{"compound": "Li3FeMoO5", "space_group": "P-1", "method": "r²SCAN", "enthalpy of formation [eV atom⁻¹]": -2.08}
{"compound": "rhombohedral K2LuInSe4", "space_group": "R-3m, rhombohedral", "method": "r²SCAN", "enthalpy of formation [eV atom⁻¹]": -1.52}
{"compound": "hexagonal RbSrAs", "space_group": "P63/mmc, hexagonal", "method": "r²SCAN+rVV10", "enthalpy of formation [eV atom⁻¹]": -0.94}
{"compound": "monoclinic V3SbS6", "space_group": "Cm, monoclinic", "method": "r²SCAN", "enthalpy of formation [eV atom⁻¹]": -0.89}